First-principles data

| Crystal | Symmetry | Theory | Remark | Result |
|---|---|---|---|---|
| Np2 Pu1 Rb3 Se6 | C2/m | r2SCAN+rVV10 | - | hole effective mass along [100] 0.86 m0; b-axis hole mass m$_h$,b 3.1 m0; out-of-plane hole effective mass (⊥ ab) 25 m0 |
| AuAlTe | C2/m | r2SCAN+rVV10 | - | real permittivity ε′ at 633 nm 9.5; imaginary part of the dielectric function at 633 nm 11 |
| Cr1 Mo3 V4 | P4/mmm | DFT (r2SCAN) | - | DOS at E$_F$ 0.78 per eV per atom |
| F1 Se1 Zn1 | C2 | r2SCAN shifted to the HSE06 gap | - | 589 nm index of refraction with vibration direction approximately normal to (100) 1.94; refractive index n along [010] at λ = 589 nm 1.96; refractive index (589 nm, 10° from c) 2.37 |
| C$_{13}$H$_{10}$BrNO$_2$ | P-1 | r2SCAN + SOC | - | energy separation of the spin-split valence bands 0.00 meV; valence-band spin-splitting strength α$_v$ 0.00 eV Å; conduction-electron spin splitting 0.00 meV; spin-splitting coefficient α$_{CB}$ 0.00 eV Å |
| Ba1 In2 Pt1 | Cmcm | DFT (r2SCAN) | - | elastic tensor component C$_{44}$ 21.3 GPa; elastic tensor component C$_{55}$ 46.1 GPa; elastic tensor component C$_{66}$ 23.3 GPa |
| In1 La3 Zn2 | Cmmm | DFT (r2SCAN) | - | d$_{NN}$(La–Zn) 3.23 Å; d$_{NN}$(La–In) 3.32 Å |
| F6 Ir1 Li1 Pd1 | P-31c | DFT (r2SCAN) | - | average Bader volume of Li 2.8 Å³; average Bader volume of Pd 15.2 Å³; average Bader volume of Ir 13.7 Å³; average Bader volume of F 12.7 Å³ |
| C$_{16}$H$_{14}$MnN$_3$O$_4$ | P-1 | r2SCAN+rVV10 shifted to the HSE06 gap | - | long-wavelength index of refraction 1.85; ε$_∞$ 3.41; 589 nm refractive index 1.91; birefringence in the long-wavelength limit 0.271; birefringence (λ = 589 nm) 0.327; Abbe coefficient 16 |
| Cu2 La1 Sc1 Sn2 | P-3m1 | DFT (r2SCAN) | metallic, and in good metals electrons carry most of the heat | bulk/shear modulus ratio 1.63; v$_l$ 4.62 km/s; transverse wave speed c$_T$ 2.69 km/s; average speed of sound 2.98 km/s; Debye characteristic temperature 317 K; lower limit of lattice thermal conductivity 0.71 W m⁻¹ K⁻¹ |
| ScHf4Zr4 | I4/mmm | DFT (r2SCAN) | - | theoretical fundamental gap including spin–orbit effects 0.00 eV |
| C$_{12}$H$_{12}$N$_2$O$_2$S$_2$ | P-1 | r2SCAN+rVV10 | - | theoretical minimum direct band gap 3.41 eV |
| Ba1 La3 Mg4 | Pmmm | DFT (r2SCAN) | - | plasma energy 2.68 eV; Fermi velocity v$_F$ (rms) 3.15 ×10⁵ m/s; interconnect figure of merit ρλ 24.2 ×10⁻¹⁶ Ω m²; lowest plasma frequency ω$_p$ 2.50 eV; highest plasma frequency ω$_p$ in any direction 2.97 eV; electrical resistivity times electron mean free path (ρ·λ) for transport along the best axis 18.8 ×10⁻¹⁶ Ω m² |
| Y2CoAgC | P4/mmm | DFT (r2SCAN) | - | elastic shear modulus 56.5 GPa; modulus of elasticity 144 GPa; Poisson coefficient 0.27; crystallographic density D$_x$ 6.46 g/cc; bulk modulus (K) 104 GPa; A^U 1.1 |
| Ag3 Ba1 In3 | Pmmn | DFT (r2SCAN) | - | Ba-site V$_{zz}$ -0.77 ×10²¹ V/m²; (V$_{xx}$ − V$_{yy}$)/V$_{zz}$ at the Ba site 0.51; absolute value of the nuclear quadrupole coupling constant of barium 4.41 MHz; frequency of the uppermost Ba NQR line 2.30 MHz |
| Al1 Fe4 Zn1 | Cmcm | DFT (r2SCAN) | - | DOS at E$_F$ 0.43 per eV per atom |
| Sr3Pt2Sn3 | C2/m | DFT (r2SCAN) | - | average Bader volume of Sr 20.5 Å³; average Bader volume of Pt 28.5 Å³; average Bader volume of Sn 36.2 Å³ |
| Nb2 P1 Te2 | R-3m | r2SCAN+rVV10 | - | CIE 1976 lightness 76; CIE 1976 a* coordinate -4; b* (CIELAB color) 5; colour coordinate C* (CIELAB) 7 |
| CeZnGe | P63/mmc | DFT (r2SCAN) | - | number of 4s electrons per germanium atom in filled states 1.4; barycentre of the filled part of the Ge 4s band referenced to the Fermi energy -8.69 eV; number of 4p electrons per germanium atom in filled states 3.4; barycentre of the filled part of the Ge 4p band referenced to the Fermi energy -2.36 eV |
| Ga1 In3 Nb12 | Pmmm | DFT (r2SCAN) | - | imaginary part of the interband dielectric function at 3 eV 21; imaginary part of the interband dielectric function at 5 eV 9.3 |
| Ca2 Mg1 N1 Sn1 | P4/mmm | DFT (r2SCAN) | metallic, and in good metals electrons carry most of the heat | bulk/shear modulus ratio 1.34; v$_l$ 5.78 km/s; transverse wave speed c$_T$ 3.53 km/s; average speed of sound 3.90 km/s; Debye characteristic temperature 420 K; lower limit of lattice thermal conductivity 0.94 W m⁻¹ K⁻¹ |
| Hg2 Pb1 Rb2 Se4 | C2/m | r2SCAN+rVV10 shifted to the HSE06 gap | - | long-wavelength index of refraction 2.64; ε$_∞$ 6.94; 589 nm refractive index 3.20; birefringence in the long-wavelength limit 0.166; birefringence (λ = 589 nm) 0.350; direct absorption onset at α = 1 μm⁻¹ 2.09 eV |
| Mo1 Si1 | P2$_1$3 | DFT (r2SCAN) | - | Mo-site V$_{zz}$ -3.50 ×10²¹ V/m²; (V$_{xx}$ − V$_{yy}$)/V$_{zz}$ at the Mo site 0.00; absolute value of the nuclear quadrupole coupling constant of molybdenum 1.86 MHz; frequency of the uppermost Mo NQR line 0.559 MHz; Si-site V$_{zz}$ -3.26 ×10²¹ V/m²; (V$_{xx}$ − V$_{yy}$)/V$_{zz}$ at the Si site 0.00 |
| LiLa5Si4ON10 | P1 | DFT (r2SCAN) | - | bulk/shear modulus ratio 1.86; v$_l$ 6.63 km/s; transverse wave speed c$_T$ 3.71 km/s; average speed of sound 4.13 km/s; Debye characteristic temperature 514 K; lower limit of lattice thermal conductivity 1.4 W m⁻¹ K⁻¹ |
| Sc3As2Se | Immm | DFT (r2SCAN) | - | number of 3d electrons per scandium atom in filled states 1.8; barycentre of the filled part of the Sc 3d band referenced to the Fermi energy -3.27 eV; number of 4s electrons per arsenic atom in filled states 1.6; barycentre of the filled part of the As 4s band referenced to the Fermi energy -11.49 eV; number of 4p electrons per arsenic atom in filled states 4.1; barycentre of the filled part of the As 4p band referenced to the Fermi energy -3.34 eV |
| Fe3 Ni4 Zr2 | C2/m | DFT (r2SCAN) | - | number of 4d electrons per zirconium atom in filled states 3.2; barycentre of the filled part of the Zr 4d band referenced to the Fermi energy -2.56 eV; number of 3d electrons per iron atom in filled states 6.8; barycentre of the filled part of the Fe 3d band referenced to the Fermi energy -2.72 eV; number of 3d electrons per nickel atom in filled states 8.8; barycentre of the filled part of the Ni 3d band referenced to the Fermi energy -2.12 eV |
| Ce1 Ho2 K3 S6 | C2/m | r2SCAN+rVV10 | - | μ_Ce (excl. Ho 4f moments) 0.99 μ_B |
| C13H11ClN2O2 | P21 | r2SCAN+rVV10 | - | number of 2p electrons per nitrogen atom in filled states 2.7; barycentre of the filled part of the N 2p band referenced to the valence band edge E$_v$ -5.42 eV; number of 3p electrons per chlorine atom in filled states 5.1; barycentre of the filled part of the Cl 3p band referenced to the valence band edge E$_v$ -3.30 eV |
| In1 La1 S2 | R3m | r2SCAN+rVV10 | - | number of 3p electrons per sulfur atom in filled states 4.7; barycentre of the filled part of the S 3p band referenced to the valence band edge E$_v$ -2.51 eV |
| CsNaPtAs2 | Cmcm | hybrid DFT (HSE06) | - | theoretical band-gap energy 0.95 eV |
| Fe3 H3 O11 P2 | Pbcn | r2SCAN+U | - | m*$_{DOS}$ (electrons) 35 m0; electron effective density of states (Nc) at 300 K 5.2e+21 per cm³; separation between the lowest conduction band and the next one of the same spin 0.00 eV; effective mass of holes 12 m0; effective hole mass for density of states calculations 8.1 m0; hole effective density of states (Nv) at 300 K 5.8e+20 per cm³ |
| Cu1 F6 Nb1 | R-3 | DFT (r2SCAN) | - | atomic volume 13.7 Å³ per atom |